Simulation summary

[r2SCAN+rVV10] FeLa2S4 (space group I-42d): mean atomic volume = 23.0 A^3/atom
[optB86b-vdW] BiInTe (space group P-3m1): mean atomic volume = 36.0 A^3/atom
[r2SCAN+U+rVV10] CuMoO3 (space group R-3m): mean atomic volume = 15.5 A^3/atom
[r2SCAN+rVV10] PdCr2Se4 (space group P-1): mean atomic volume = 19.7 A^3/atom
[r2SCAN+rVV10] In2O6SnZn (space group R3): mean atomic volume = 11.9 A^3/atom
[r2SCAN+rVV10] AlP2Sc (space group Pmm2): mean atomic volume = 19.6 A^3/atom
[r2SCAN] NbO5Sc2 (space group P21/c): mean atomic volume = 12.1 A^3/atom
[r2SCAN] CaMn3Sc5 (space group P2/m): mean atomic volume = 23.0 A^3/atom
[r2SCAN+U] NaNi2In3O7 (space group R-3m): mean atomic volume = 14.2 A^3/atom
[r2SCAN] Co2O6Ta (space group P42/mnm): mean atomic volume = 9.7 A^3/atom
[r2SCAN] Nb4CrC4 (space group I4/m): mean atomic volume = 12.2 A^3/atom
[r2SCAN+D4] BiCdGaSe (space group P63mc): mean atomic volume = 30.0 A^3/atom